Calculated properties

## Bi3SI7 (space group P3m1)
r²SCAN+D4 results
volume: 40.9 Å³ per atom

## trigonal Li2SiF6 (space group P321)
r²SCAN, Reuss's bound at 300 K results
Reuss bulk modulus at 300 K by r2SCAN: 42.6 GPa

## hexagonal YZn3N3 (space group P6_3/m)
HSE06 results
theoretical band gap: 1.50 eV

## rhombohedral KY3Zn4Te2 (space group R-3m)
r2SCAN results
formation energy: -0.91 eV per atom

## orthorhombic K2AuAs (space group Cmcm)
HSE06 with spin-orbit coupling results
excess of the least direct gap over the band gap by HSE06 with spin-orbit coupling: 0.04 eV
narrowing of HSE06's band gap by spin-orbit coupling: 0.09 eV

## orthorhombic Au2SnBr6 (space group Fddd)
HSE06 results
theoretical least direct gap: 1.65 eV
theoretical band gap with spin-orbit coupling: 1.55 eV

## orthorhombic Li2CO3 (space group Cmc2_1)
r2SCAN results
static dielectric constant: 5.3
lab value: Li2CO3 (C2/c): static permittivity = 4.9 (291 K, at 0.2 MHz)

## O3-NaRhO2 (space group R-3m), temperature: 300, grain: 20
r2SCAN results
share of the heat-carrying phonons' scattering that is by four-phonon collisions at 300 K by the Boltzmann equation in r2SCAN: 13 %
free path beyond which half of the heat is carried at 300 K by the Boltzmann equation in r2SCAN: 76.1 nm